Simulation summary

ordered Ti0.5Zr0.5O2 (I41/a, tetragonal) by PW91 (remark: doubtful: it includes the strain energy of another functional's geometry) => structural energy difference relative to the R-3m form -179.1 meV atom⁻¹
BaMgC2O6 (R-3c) by MACE-MPA-0 (machine-learned potential) => structural energy difference relative to the R-3m form -2.30 meV atom⁻¹
ordered In0.5Ga0.5N (I-42d, tetragonal) by MACE-MPA-0 (machine-learned potential) => structural energy difference relative to the R-3m form -367.5 meV atom⁻¹
CaGe2 (I4/mmm, tetragonal) by PBE+D3 (remark: doubtful: it includes the strain energy of another functional's geometry) => structural energy difference relative to the R-3m form 175.0 meV atom⁻¹
MgO (F-43m, cubic) by WC (remark: doubtful: it includes the strain energy of another functional's geometry) => structural energy difference relative to the R-3m form 90.13 meV atom⁻¹
CrS2 (P-3m1) by r2SCAN (remark: doubtful: it includes the strain energy of another functional's geometry) => structural energy difference relative to the R-3m form -411.8 meV atom⁻¹
hcp In by r2SCAN (remark: doubtful: it includes the strain energy of another functional's geometry) => structural energy difference relative to the R-3m form 14.60 meV atom⁻¹
wurtzite Si0.5Ge0.5 (P63mc, hexagonal) by MS2 (remark: doubtful: it includes the strain energy of another functional's geometry) => structural energy difference relative to the R-3m form 31.90 meV atom⁻¹
CdI2-type NiO2 by LDA (VWN) (remark: doubtful: it includes the strain energy of another functional's geometry) => structural energy difference relative to the R-3m form -11.04 meV atom⁻¹
Pb2SSe (P4/mmm) by r2SCAN (remark: doubtful: it includes the strain energy of another functional's geometry) => structural energy difference relative to the R-3m form 11.57 meV atom⁻¹
1T-FeCl2 (P-3m1), started as C2/m by PET-OMat-S (machine-learned potential) (remark: doubtful: it includes the strain energy of another functional's geometry) => structural energy difference relative to the R-3m form 0.86 meV atom⁻¹
HfNbO4 (I41/a, tetragonal) by PBE => structural energy difference relative to the R-3m form -34.32 meV atom⁻¹